Calculated properties

hybrid DFT (HSE06) run on Ag2Te2S (C2/m) finished: computed band gap with SOC = 0.00 eV
r2SCAN+rVV10 run on K3Sm2AcTe6 (C2/m) finished: electron effective mass along b = 0.43 m₀, electron effective mass along a direction 6° from [100] = 0.46 m₀, effective electron mass at 6° to the ab-plane normal = 0.70 m₀
r2SCAN+rVV10 run on C11H12ClN3O (P-1) finished: 2p orbital population per N atom (occupied states) = 3.4, occupied N 2p band centre relative to the VBM = -5.10 eV, 3p orbital population per Cl atom (occupied states) = 5.7, occupied Cl 3p band centre relative to the VBM = -0.98 eV
r2SCAN+rVV10 run on Rb2AgMnS4 (Fddd) finished: E_hull = 95 meV per atom, E_coh per atom = 3.41 eV atom⁻¹, density = 3.57 g/cm^3
DFT (r2SCAN) run on DyRh5Si3 (P63/m) finished: 5d orbital population per Dy atom (occupied states) = 2.1, EF-referenced center of mass of the occupied Dy 5d partial DOS = -3.01 eV, 4d orbital population per Rh atom (occupied states) = 8.4, EF-referenced center of mass of the occupied Rh 4d partial DOS = -3.00 eV, 3p orbital population per Si atom (occupied states) = 2.7, EF-referenced center of mass of the occupied Si 3p partial DOS = -4.27 eV
r2SCAN with spin–orbit coupling run on TlNBr (P21/c) finished: spin-orbit-induced spin splitting in the valence band = 0.00 meV, linear-in-k valence-band spin-splitting parameter = 0.00 eV Å, CB spin splitting = 0.00 meV, conduction-band spin-splitting coefficient α = 0.00 eV Å
DFT (r2SCAN) run on Ca3Pt8Sb (R3m) finished: 5d orbital population per Pt atom (occupied states) = 9.1, EF-referenced center of mass of the occupied Pt 5d partial DOS = -3.26 eV, 5s orbital population per Sb atom (occupied states) = 1.8, EF-referenced center of mass of the occupied Sb 5s partial DOS = -9.47 eV, 5p orbital population per Sb atom (occupied states) = 3.4, EF-referenced center of mass of the occupied Sb 5p partial DOS = -3.92 eV
DFT (r2SCAN) run on VMn4Ga (C2/m) finished: bulk modulus K = 90 GPa
r2SCAN+rVV10 run on C12H16Cl2N4O5 (P-1) finished: shortest H–O distance = 0.98 Å, shortest H–N distance = 1.01 Å, shortest C–H distance = 1.08 Å, shortest C–O distance = 1.22 Å, shortest C–N distance = 1.32 Å, closest C–C contact distance = 1.37 Å
DFT (r2SCAN) run on Cr5Ga (Cmmm) finished: Bader volume averaged over Cr sites = 12.8 Å³, Bader volume averaged over Ga sites = 15.4 Å³
DFT (r2SCAN) run on Ba4NiAu (C2/c) finished: Bader volume averaged over Ba sites = 37.5 Å³, Bader volume averaged over Ni sites = 42.1 Å³, Bader volume averaged over Au sites = 51.4 Å³
DFT (r2SCAN) run on Hf3MoZn2 (Cmmm) finished: N(EF) = 0.76 per eV per atom
DFT (r2SCAN) run on cubic Laves phase YbCo2 finished: modulus of the Co atomic spin moment with SO coupling = 1.70 μB, net spin magnetic moment including spin–orbit interaction = 2.89 μB per formula unit
r2SCAN+rVV10 run on KMn2Cr3Te8 (C2/m) finished: average partial charge on potassium by Bader partitioning = 0.83 e, average partial charge on manganese by Bader partitioning = 0.96 e, average partial charge on chromium by Bader partitioning = 0.98 e, average partial charge on tellurium by Bader partitioning = -0.71 e
DFT (r2SCAN) run on YInWO6 (P42nm) finished: E_hull = 68 meV per atom, E_coh per atom = 6.13 eV atom⁻¹, density = 6.90 g/cm^3, E_form (SOC) = -2.622 eV atom⁻¹
r2SCAN+rVV10 run on Cs2Ce2PaS6 (C2/m) finished: E_hull = 26 meV per atom, E_coh per atom = 5.30 eV atom⁻¹, density = 4.36 g/cm^3, E_form (SOC) = -2.064 eV atom⁻¹